{"compound": "gas-phase dissociative ionization e⁻ + HfMe2 → HfMe + CH3⁺ + 2 e⁻", "method": "ωB97M-V//ωB97X-D3(BJ)", "remark": "not checked against measurements; the spin-orbit correction may lower a closed shell slightly too much", "thermodynamic threshold (T = 0 K) [eV]": 12.76}
{"compound": "gas-phase dissociative electron attachment e⁻ + AlMe2(CH2SiMe3) → AlMe(CH2SiMe3) + CH3⁻", "method": "ωB97M-V//ωB97X-D3(BJ)", "remark": "not checked against measurements", "thermodynamic threshold (T = 0 K) [eV]": 3.60}